HSE06 gives substitutional Ti on the Ga site in ZB AsGa (charge state -1, 2 unpaired electrons) (remark: from a small supercell, whose images affect the defect strongly) a diagonal element of the isotropic on-site force-constant matrix of Ti of 10.7 eV/Å².